{"formula": "ordered RbZn0.5Cd0.5As", "sg": "P-4m2", "xc": "M06-SX", "calculated bandgap [eV]": 0.62}
{"formula": "Au2Si", "sg": "Fm-3m", "xc": "OFR2", "E_form [eV per atom]": 0.03}
{"formula": "Zr4CoN5", "sg": "I4/m", "case": "opposite spins on successive (110) layers", "xc": "r2SCAN", "V/N [Å^3/atom]": 11.7}
{"formula": "TlInF6", "sg": "R-3", "case": "fixed BiTlF6 cell", "xc": "HSE06", "remark": "doubtful", "harmonic average of the effective mass of holes over crystal directions [m0]": 1.416}
{"formula": "CuMoNbTi", "sg": "Pmmm", "case": "(001)-plane biaxial strain: +1.5%, cell clamped out of plane", "xc": "SevenNet-l3i5 (machine-learned potential)", "total energy per atom referenced to zero strain [meV per atom]": 7.019, "direction-averaged in-plane stress σ_ip (positive for tension) [GPa]": 4.582}
{"formula": "GaNiCr4C2", "sg": "P-6m2", "case": "+1.5% strain applied along the [11-20] axis", "xc": "PBEsol", "remark": "doubtful: two programs disagree under PBEsol", "589 nm extinction coefficient": 3.877}
{"formula": "ordered In0.5Ga0.5P", "sg": "R3m", "case": "ordering with R3m symmetry, 38% of pairs unlike", "xc": "HSE06", "calculated bandgap [eV]": 1.55, "measured": "In0.5Ga0.5P (phase not stated): band gap = 1.8 eV"}
{"formula": "Al8Ir", "sg": "I4/mmm", "case": "at 5 gigapascals", "xc": "HSE06", "V/N [Å^3/atom]": 14.8}